Simulation summary

Compound & Symmetry & System & Functional & Result \\
\hline
FeNi7 & Fm-3m & - & PBEsol & phonon-limited resistivity at 300 K along the best direction 2.03 μΩ cm; mean spin polarisation of a current that phonons alone scatter 87 %; size of the mean spin polarisation of a current that phonons alone scatter 87 %; largest spin polarisation along any direction of a current that phonons alone scatter 87 % \\
La2CuSiSe & P63/mmc & spin-orbit: if heavy & r2SCAN & phonon-limited resistivity at 300 K along the best direction 43.04 μΩ cm; ratio of the highest to the lowest resistivity by direction 2.89; phonon-limited resistivity at 77 K by Ziman's formula in r2SCAN, with any correction for spin-orbit coupling 9.58 μΩ cm; rise of the phonon-limited resistivity with temperature at 300 K in r2SCAN, with any correction for spin-orbit coupling 0.356 % per K; Drude lifetime of the electrons at 300 K in r2SCAN, with any correction for spin-orbit coupling 13.4 fs; plasma energy in r2SCAN, with any correction for spin-orbit coupling 2.57 eV \\